Computed values

C5H11KO8S (P21)
functional: r2SCAN and r2SCAN+rVV10
n_b: 1.571
refractive index n for polarisation along θ = 66° from z, φ = 0° from x: 1.591
refractive index n for polarisation along θ = 24° from z, φ = 180° from x: 1.599

Ga1 O2 P1 S2 (C2, no. 5)
functional: r²SCAN
electron Fröhlich coupling constant: 1.68
electron polaron binding energy: 92 meV
polaron-renormalized electron effective mass: 0.97 m_0
Fröhlich polaron coupling constant for holes: 2.28
hole polaron binding energy: 125 meV
polaron effective mass m_p* (holes): 2.0 m_0

Bi1 Ga1 Pt2 Zr2 (I-42d, no. 122)
functional: r²SCAN
remark: signs depend on the cell's orientation
r41^el: -2.07 pm/V
r63^el: -2.08 pm/V

Ag2 Ba2 Se5 Th1 (C2/m, no. 12), at T = 300 K
functional: r2SCAN+rVV10
lattice thermal conductivity: 1.0 W/(m K)
isotopically pure lattice thermal conductivity: 1.0 W/(m K)
polycrystalline lattice thermal conductivity (100 nm grain size): 0.80 W/(m K)
lattice thermal diffusivity: 0.74 mm²/s
constant-volume heat capacity: 1.41 MJ/(m³ K)
specific-heat-weighted anharmonic phonon linewidth in percent of frequency: 3.8